First-principles data

When the P-4m2 phase of Si₃Ge with manganese substituted for 6.25% of its germanium atoms (7.5×10²⁰ dopants per cm³) (chemically ordered alloy, ordered neutral dopants, lattice constants fixed at pristine r2SCAN values, dopant site symmetry -42m) is calculated with r2SCAN meta-GGA (remark: not checked against measurements), the mean nearest-neighbor distance of Mn is 2.410 Å, the displacement of Mn from the lattice site is 0.00 Å, the magnetic moment per dopant is 3 μB and the mean nearest-neighbor distance of the replaced atom in the undoped host is 2.396 Å.